Calculated properties

When SnBiSe3 [R-3] ((0001) biaxial strain, ε = +0.8%) is calculated with HSE06+D3, the cell length a is 7.080 Å, the lattice parameter c is 20.84 Å, the mass per unit volume is 6.218 g/cm^3, the ⟨dNN⟩ is 2.635 Å, the shortest Bi–neighbor distance in the first coordination shell is 2.961 Å and the largest Bi–ligand distance in the first coordination shell is 3.009 Å.